Q: What does HSE06 hybrid DFT give for RbY(NH2)4 (C2/c)?
A: The calculated bandgap is 4.07 eV.

Q: What does r2SCAN+U give for CrO<sub>6</sub>V<sub>2</sub> (C2/m)?
A: The heat of formation is -2.30 eV/atom.

Q: What does r2SCAN shifted to the HSE06 gap give for Cl<sub>5</sub>FNa<sub>6</sub> (C2/m)?
A: The threshold energy for direct absorption of 1 per micrometer is 6.39 eV, the calculated optical absorption onset relative to E<sub>g</sub> is 0.05 eV, the threshold energy for direct absorption of 10 per micrometer is 7.39 eV, the direct absorption coefficient at 589 nm is 0.00 per μm and the maximum theoretical PV efficiency for a 0.5-micrometer-thick absorber (direct absorption only) is 0.0 %.

Task: estimate the HSE06 hybrid DFT result for BrErMoO<sub>4</sub> (P-1) (remark: 4f levels left out).
Answer: calculated smallest direct gap 3.27 eV

Q: What does r2SCAN meta-GGA give for CoHf<sub>2</sub>Mo (P4/mmm)?
A: The Drude plasma energy ħΩ_p is 4.51 eV, the square root of the mean-square Fermi velocity is 4.13 ×10⁵ m/s, the ρ<sub>0λ</sub> product is 11.1 ×10⁻¹⁶ Ω m², the minimum plasma energy ħω_p is 4.03 eV, the maximum plasma energy ħω_p is 5.34 eV and the electrical resistivity times electron mean free path (ρ·λ) for transport along the best axis is 8.15 ×10⁻¹⁶ Ω m².

Q: What does r2SCAN+rVV10 give for CaPO<sub>3</sub>F·2H<sub>2</sub>O (P-1)?
A: The avg. Bader charge (Ca) is 1.67 e, the avg. Bader charge (H) is 0.63 e, the avg. Bader charge (P) is 3.88 e, the avg. Bader charge (O) is -1.44 e and the avg. Bader charge (F) is -0.86 e.

Q: What does GW (G0W0 from r2SCAN) give for Ca<sub>5</sub>Ga<sub>6</sub>O<sub>14</sub> (Cmc2<sub>1</sub>)?
A: The calculated smallest direct gap is 5.82 eV, the VBM quasiparticle weight Z is 0.78, the CBM quasiparticle weight Z is 0.85, the calculated energy gap including spin-orbit interaction is 5.81 eV and the calculated direct gap E<sub>g</sub>,dir with spin-orbit coupling included is 5.81 eV.

Task: estimate the r2SCAN meta-GGA result for Cu<sub>2</sub>P<sub>4</sub>Zr<sub>9</sub> (P4/mbm).
Answer: optical dielectric constant (real part, 633 nm) 2.3 and imaginary relative permittivity (2nk) at 633 nm 19

Task: estimate the r2SCAN meta-GGA result for NpO<sub>12</sub>Tl<sub>2</sub>U<sub>3</sub> (R-3m).
Answer: magnetization 0.097 T

Q: What does HSE06 hybrid DFT give for Ag<sub>3</sub>Br<sub>6</sub>Cl<sub>2</sub>Re (C2/m)?
A: The calculated band gap in one spin channel is 1.96 eV.

Q: What does r2SCAN meta-GGA give for Mn<sub>5</sub>Si<sub>3</sub> (I4mm)?
A: The C11 is 288 GPa, the C12 is -15.1 GPa, the C13 is 80.2 GPa, the C33 is 216 GPa, the C44 is 96.5 GPa and the C66 is 52.4 GPa.

Q: What does r2SCAN meta-GGA give for Ta4CuGe (I422)?
A: The per-atom electron population of the occupied Ge(4p) states is 3.1 and the band center ε_4p − E<sub>F</sub> of occupied Ge states is -4.26 eV.

Q: What does r2SCAN meta-GGA give for CeGaZn (P6<sub>3</sub>/mmc)?
A: The ε<sub>2</sub> at 0.5 eV excluding the intraband (Drude) term is 111, the ε<sub>2</sub> at 0.75 eV excluding the intraband (Drude) term is 47, the ε<sub>2</sub> at 1 eV excluding the intraband (Drude) term is 29, the ε<sub>2</sub> at 1.25 eV excluding the intraband (Drude) term is 29, the ε<sub>2</sub> at 1.5 eV excluding the intraband (Drude) term is 24 and the ε<sub>2</sub> at 2 eV excluding the intraband (Drude) term is 18.

Task: estimate the r2SCAN+rVV10 result for LiPoTl (P4/nmm).
Answer: m<sub>e</sub>* (DOS) 0.90 m_e, conduction-band effective DOS at room temperature 2.1e+19 cm⁻³, energy difference between the first and second conduction bands 0.62 eV, hole mass 0.36 m_e, hole DOS effective mass 1.1 m_e and 300 K effective density of valence-band states N<sub>V</sub> 3e+19 cm⁻³

Q: What does r2SCAN+U give for Ca<sub>2</sub>O<sub>6</sub>ScW (C2/m)?
A: The mean Bader basin volume V<sub>Bader</sub> of Ca is 12.0 Å^3, the mean Bader basin volume V<sub>Bader</sub> of Sc is 8.1 Å^3, the mean Bader basin volume V<sub>Bader</sub> of W is 9.5 Å^3 and the mean Bader basin volume V<sub>Bader</sub> of O is 13.4 Å^3.

Task: estimate the r2SCAN+U result for F<sub>6</sub>FrMo (Immm).
Answer: conduction-band effective mass along b 39 m_e and electron effective mass m<sub>e</sub>* along the a direction 44 m_e

Task: estimate the r2SCAN+rVV10 result for C<sub>24</sub>H<sub>30</sub>N<sub>8</sub>NiO<sub>12</sub> (P-1).
Answer: magnetization 0.035 T and spin polarisation at the Fermi level 81 %

Q: What does r2SCAN+rVV10 give for ordered Sr<sub>0.5</sub>Ca<sub>0.5</sub>S (P4/nmm)?
A: The EFG tensor eigenvalue V<sub>zz</sub> for Sr is 1.88 ×10²¹ V/m², the asymmetry parameter of the electric field gradient at Sr is 0.00, the abs(C<sub>Q</sub>) for Sr is 13.9 MHz, the max. NQR freq. (Sr) is 2.31 MHz, the EFG tensor eigenvalue V<sub>zz</sub> for Ca is -1.17 ×10²¹ V/m² and the asymmetry parameter of the electric field gradient at Ca is 0.00.

Q: What does r2SCAN+SOC give for N<sub>2</sub>RaZr (P4/nmm)?
A: The energy separation of the spin-split valence bands is 0.00 meV, the linear spin-splitting coefficient for holes is 0.00 eV Å, the conduction-electron spin splitting is 0.00 meV and the conduction-band spin-splitting coefficient α is 0.00 eV Å.

Task: estimate the r2SCAN meta-GGA result for Pd<sub>2</sub>Pt<sub>3</sub>Zn<sub>2</sub> (C2/m).
Answer: ħω_p (intraband, unscreened) 4.59 eV, lowest principal unscreened plasma frequency 4.18 eV, lowest plasmon energy 22.62 eV, −ε′/ε″ (633 nm) 0.65, absorptance averaged over the solar spectrum in the opaque limit 31 % and T<sub>lum</sub> (film thickness 10 nm) 24 %

Q: What does r2SCAN meta-GGA give for ordered LaPd<sub>2</sub>Ge<sub>1.5</sub>Si<sub>0.5</sub> (P-4m2)?
A: The per-atom electron population of the occupied Ge(4s) states is 1.4, the band center ε_4s − E<sub>F</sub> of occupied Ge states is -8.86 eV, the per-atom electron population of the occupied Ge(4p) states is 2.8, the band center ε_4p − E<sub>F</sub> of occupied Ge states is -3.06 eV, the per-atom electron population of the occupied Si(3p) states is 2.7 and the band center ε_3p − E<sub>F</sub> of occupied Si states is -3.25 eV.

Q: What does r2SCAN meta-GGA give for ErZn<sub>3</sub> (Pnma)?
A: The nearest-neighbour Zn–Zn distance is 2.54 angstrom and the closest Er–Zn contact distance is 2.94 angstrom.

Task: estimate the r2SCAN meta-GGA result for Al<sub>2</sub>Au<sub>7</sub>Ga (C2/c).
Answer: abs(C<sub>Q</sub>) for Al 4.24 MHz and max. NQR freq. (Al) 1.18 MHz

Q: What does r2SCAN meta-GGA give for CuGe<sub>2</sub>Zr (P4/nmm)?
A: The optical dielectric constant (real part, 633 nm) is 4.5 and the imaginary relative permittivity (2nk) at 633 nm is 23.